Computed values

yttrium-doped wurtzite AlN (8.33% of cation sites), (0001) film, ε_xx = ε_yy = -3%, single SQS cell (Al44Y4N48), single ferroelectric domain by r2SCAN meta-GGA (remark: not checked against measurements) → piezoelectric constant e33 1.09 C m⁻², piezoelectric constant e31 -0.78 C m⁻², piezoelectric constant e15 -0.58 C m⁻², thin-film piezoelectric stress constant e31,f (clamped) -1.12 C m⁻²
polar orthorhombic (Pca21) ZrO2 with Mg on 3.12% of the cation sites and compensating vacancies on 1.56% of the O sites, (001) film at -1% biaxial strain, one quasi-random Zr31MgO63 cell, single domain, axis 1 the long one and 3 along the polarization as counted from fluorite by DFT (PBEsol) (remark: not checked against measurements) → piezoelectric constant e33 -1.04 C m⁻², piezoelectric constant e31 -0.88 C m⁻², piezoelectric constant e32 -1.72 C m⁻², piezoelectric constant e15 -0.12 C m⁻², piezoelectric constant e24 0.83 C m⁻²
Ta,N-codoped polar orthorhombic ZrO2 (Pca2₁) with Ta on 3.12% of cation sites and N on 1.56% of anion sites, 0 GPa, Zr31TaO63N quasirandom supercell, single configuration, single domain, 1-axis on the long axis, 3-axis on the polarization vector as defined from cubic fluorite by r2SCAN meta-GGA (remark: not checked against measurements) → piezoelectric constant e33 -1.47 C m⁻², piezoelectric constant e31 -2.12 C m⁻², piezoelectric constant e32 -1.97 C m⁻², piezoelectric constant e15 -0.35 C m⁻², piezoelectric constant e24 0.76 C m⁻²
wurtzite GaN co-doped with Li (2.08% of cation sites) and Ti (4.17% of cation sites), cell and ions relaxed to zero stress, one Ga45Ti2LiN48 SQS cell, single ferroelectric domain by r2SCAN+rVV10 (remark: not checked against measurements) → piezoelectric constant e33 0.83 C m⁻², piezoelectric constant e31 -0.42 C m⁻², piezoelectric constant e15 -0.29 C m⁻², thin-film piezoelectric stress constant e31,f (clamped) -0.65 C m⁻²
ZrO2:Zn (Pca2₁, 9.38% cation-site substitution, 4.69% of O sites vacant for charge balance), 0 GPa, Zr29Zn3O61 quasirandom supercell, single configuration, single domain, 1-axis on the long axis, 3-axis on the polarization vector as defined from cubic fluorite by r2SCAN+rVV10 (remark: not checked against measurements) → piezoelectric constant e33 -0.97 C m⁻², piezoelectric constant e31 -0.82 C m⁻², piezoelectric constant e32 -1.36 C m⁻², piezoelectric constant e15 -0.12 C m⁻², piezoelectric constant e24 0.61 C m⁻²
wurtzite Al0.75Sc0.25N co-doped with Zn (8.33% of cation sites) and Ti (8.33% of cation sites), cell and ions relaxed to zero stress, one Al28Sc12Ti4Zn4N48 SQS cell, single ferroelectric domain by r2SCAN+rVV10 (remark: not checked against measurements) → piezoelectric constant e33 2.40 C m⁻², piezoelectric constant e31 -0.66 C m⁻², piezoelectric constant e15 -0.24 C m⁻², thin-film piezoelectric stress constant e31,f (clamped) -2.12 C m⁻²
wurtzite GaN co-doped with Ca (4.17% of cation sites) and Ta (2.08% of cation sites), cell and ions relaxed to zero stress, one Ga45Ca2TaN48 SQS cell, single ferroelectric domain by DFT (PBEsol) (remark: not checked against measurements) → piezoelectric constant e33 0.83 C m⁻², piezoelectric constant e31 -0.42 C m⁻², piezoelectric constant e15 -0.29 C m⁻², thin-film piezoelectric stress constant e31,f (clamped) -0.66 C m⁻²
ferroelectric orthorhombic phase of ZrO2 with 12.5% Ce on cation sites, the dopants filling neighbouring cation layers perpendicular to [010] one after another, zero external stress, Zr28Ce4O64 periodic cell, one domain, index 1 for the long axis and 3 for the polar axis, pointing along P relative to fluorite by DFT (PBEsol) (remark: not checked against measurements) → piezoelectric constant e33 -1.73 C m⁻², piezoelectric constant e31 -1.10 C m⁻², piezoelectric constant e32 -1.50 C m⁻², piezoelectric constant e15 -0.15 C m⁻², piezoelectric constant e24 0.79 C m⁻²